Task: estimate the TASK result for V_Ga near the interface of SiO2 on polar Al0.25Ga0.75N surfaces (1.2 Å into the Al0.25Ga0.75N from interface 2, the N face, (000-1), of Al0.25Ga0.75N against SiO2, at a site bonded to 4 N) (remark: one site in one model; includes a wider rearrangement of the stack; not converged with the cell's size; the same calculation in HSE06 missed its lab check).
Answer: +2/+1 trap level above the Al0.25Ga0.75N valence band edge 1.73 eV